Simulation summary

Ba2TiTaO6 (space group Immm)
functional: HSE06
largest unsigned sphere-projected magnetic moment among titanium sites: 0.68 μB

Ag2CdGaF8 (space group P2/m)
functional: HSE06
largest unsigned sphere-projected magnetic moment among silver sites: 0.34 μB
largest unsigned sphere-projected magnetic moment among fluorine sites: 0.11 μB

Li4MnRhO6 (space group C2)
functional: HSE06
largest unsigned sphere-projected magnetic moment among manganese sites: 2.65 μB
largest unsigned sphere-projected magnetic moment among rhodium sites: 0.57 μB
largest unsigned sphere-projected magnetic moment among oxygen sites: 0.11 μB

OsOBr2 (space group Immm)
functional: HSE06
largest unsigned sphere-projected magnetic moment among osmium sites: 0.57 μB

C12H24CuN10O8 (space group P-1)
functional: HSE06
largest unsigned sphere-projected magnetic moment among copper sites: 0.77 μB

CaTi2O4 (space group Cmcm)
functional: HSE06
largest unsigned sphere-projected magnetic moment among titanium sites: 0.64 μB

Na3UI2Br6 (space group C2/m)
functional: HSE06
largest unsigned sphere-projected magnetic moment among uranium sites: 1.20 μB

CdMn3Br8 (space group R-3m)
functional: HSE06
largest unsigned sphere-projected magnetic moment among manganese sites: 4.57 μB

CsCoRu2O8 (space group R-3)
functional: HSE06
largest unsigned sphere-projected magnetic moment among cobalt sites: 2.58 μB
largest unsigned sphere-projected magnetic moment among ruthenium sites: 0.60 μB
largest unsigned sphere-projected magnetic moment among oxygen sites: 0.16 μB

Sr3NiInO6 (space group C2/c)
functional: HSE06
largest unsigned sphere-projected magnetic moment among nickel sites: 0.89 μB

Sr3Os2O9 (space group R-3m)
functional: HSE06
largest unsigned sphere-projected magnetic moment among osmium sites: 0.76 μB
largest unsigned sphere-projected magnetic moment among oxygen sites: 0.12 μB

Ba4Re2O9(BO3) (space group Cm)
functional: HSE06
largest unsigned sphere-projected magnetic moment among rhenium sites: 0.35 μB
largest unsigned sphere-projected magnetic moment among oxygen sites: 0.11 μB

CaFe2Br8 (space group C2/m)
functional: HSE06
largest unsigned sphere-projected magnetic moment among iron sites: 3.90 μB
largest unsigned sphere-projected magnetic moment among bromine sites: 0.18 μB

Rb3Mn2Br7 (space group I4/mmm)
functional: HSE06
largest unsigned sphere-projected magnetic moment among manganese sites: 4.50 μB

Tl2Ba2PbCu2O8 (space group I4/mmm)
functional: HSE06
largest unsigned sphere-projected magnetic moment among copper sites: 0.66 μB

Li3Rh2PaS6 (space group C2/m)
functional: HSE06
largest unsigned sphere-projected magnetic moment among rhodium sites: 0.59 μB
largest unsigned sphere-projected magnetic moment among protactinium sites: 0.40 μB

SrCuP2O7 (space group P21/c)
functional: HSE06
largest unsigned sphere-projected magnetic moment among copper sites: 0.78 μB

C6H8CuN6O8 (space group P21/c)
functional: HSE06
largest unsigned sphere-projected magnetic moment among copper sites: 0.77 μB

Ba4Cu6F19 (space group I23)
functional: HSE06
largest unsigned sphere-projected magnetic moment among copper sites: 0.70 μB

BaAg6F12 (space group R-3m)
functional: HSE06
largest unsigned sphere-projected magnetic moment among silver sites: 0.47 μB
largest unsigned sphere-projected magnetic moment among fluorine sites: 0.13 μB

HgMnBr3 (space group C2/m)
functional: HSE06
largest unsigned sphere-projected magnetic moment among manganese sites: 4.52 μB

NaRuO(AsO4) (space group C2/c)
functional: HSE06
largest unsigned sphere-projected magnetic moment among ruthenium sites: 0.92 μB

FeTcF6 (space group P-1)
functional: HSE06
largest unsigned sphere-projected magnetic moment among iron sites: 3.49 μB
largest unsigned sphere-projected magnetic moment among technetium sites: 1.76 μB

Cs2NaVF6 (space group C2/m)
functional: HSE06
largest unsigned sphere-projected magnetic moment among vanadium sites: 1.56 μB

Na4LiVCl8 (space group Cmmm)
functional: HSE06
largest unsigned sphere-projected magnetic moment among vanadium sites: 1.77 μB

Mn3OF5 (space group Cmmm)
functional: HSE06
largest unsigned sphere-projected magnetic moment among manganese sites: 4.27 μB

Hg2Co2O2(SO4)2·H2O (space group Pbcm)
functional: HSE06
largest unsigned sphere-projected magnetic moment among cobalt sites: 2.63 μB

CsTlRu2O8 (space group C2/m)
functional: HSE06
largest unsigned sphere-projected magnetic moment among ruthenium sites: 0.38 μB
largest unsigned sphere-projected magnetic moment among oxygen sites: 0.10 μB

K2RuF5 (space group C2/m)
functional: HSE06
largest unsigned sphere-projected magnetic moment among ruthenium sites: 0.65 μB

AgZn(SeO4)2 (space group C2/m)
functional: HSE06
largest unsigned sphere-projected magnetic moment among silver sites: 0.55 μB
largest unsigned sphere-projected magnetic moment among oxygen sites: 0.10 μB

Cd2MnBr6 (space group P-31m)
functional: HSE06
largest unsigned sphere-projected magnetic moment among manganese sites: 4.57 μB

IrVO5 (space group C2/c)
functional: HSE06
largest unsigned sphere-projected magnetic moment among iridium sites: 0.61 μB